Computed values

| formula | space group | case | theory | remark | result |
|---|---|---|---|---|---|
| a-HfO₂ with a surface OH coverage of 6.7 per nm² | - | reaction GeH4 → GeH3* + H*, cell footprint 1.19 nm² | r2SCAN+rVV10 | not checked against measurements; one patch of a glass that a learned potential made; the product is barely a minimum | reaction energy with the products still adsorbed, referenced to the separated reactants 0.96 eV |
| polar Pca2₁ Hf₀.₅Zr₀.₅O₂ with cation-site Al and anion-site F fractions of 3.12% and 1.56% respectively | - | fully relaxed Zr₁₆Hf₁₅AlO₆₃F supercell, one special quasi-random structure | HSE | not checked against measurements | calculated electronic band gap (counting any defect levels) 5.77 eV |
| reaction dmbd* → CH3C(CH)C(CH2)CH3* + H* on Ru(0001) | - | dmbd: 2,3-dimethylbutadiene | rev-vdW-DF2 | this method missed its lab check | reaction barrier measured from the adsorbed reactant 0.22 eV; E_a,app (from the gas-phase reactant) -2.32 eV |
| the gas-phase dissociation TeO2Br2⁻ → TeO2Br + Br⁻ | - | - | ωB97M-V//ωB97X-D3(BJ) | not checked against measurements | dissociation energy at 0 K 2.14 eV |
| reaction Mo(PhEt)2* + O* → Mo(cyclo[C(CHCH3)CHCHCHCHCH])(PhEt)* + OH* on Mo(110) | - | PhEt: ethylbenzene | harmonic transition-state theory on optB88-vdW//rev-vdW-DF2 | the same calculation in rev-vdW-DF2 missed its lab check on barriers | base-10 logarithm of the per-site forward rate constant in s⁻¹ at 200 °C and unit coverages -0.9; base-10 logarithm of the per-site forward rate constant in s⁻¹ at 300 °C and unit coverages 1.5; base-10 logarithm of the per-site forward rate constant in s⁻¹ at 400 °C and unit coverages 3.2; log10(k_rev/s⁻¹) at 300 °C, per site at unit coverages -17.3 |
| wurtzite GaN | P63mc | Al on Ga's site next to interstitial F, in its lowest form at each charge | HSE | not checked against measurements | minimum principal component of the elastic dipole tensor, charge state -1, Fermi level at the valence band maximum (positive for expansion) 5.4 eV; intermediate principal value of the elastic dipole tensor (positive = expansive) for charge state -1, Fermi level at the VBM 7.3 eV; maximum eigenvalue of the elastic dipole tensor P_ij for q = -1 and E_F = E_VBM (positive = expansive) 10.0 eV |
| conversion of adsorbed Ti(NH₂)Cl₄ to adsorbed Ti(HCl)(NH)Cl₃ on the N/Ti-terminated TiN(100) surface | - | - | RPBE//rev-vdW-DF2 | - | reaction barrier measured from the adsorbed reactant 1.31 eV |
| CoAl | Pm-3m | free-standing 1.2 nm thick (110) film, 6 atomic layers, with 8.9 H atoms/nm² adsorbed in an ordered layer on the top face | r2SCAN on rescaled PBEsol geometries | not checked against measurements | adsorption energy per H atom relative to ½ H₂ (negative = bound, no ZPE) -0.75 eV |